RbAg2Sc3Te6 [C2/m]
functional: r²SCAN+rVV10
crystal density: 5.40 g/cm3
energy relative to competing phases: 11 meV/atom
E_coh: 4.02 eV atom⁻¹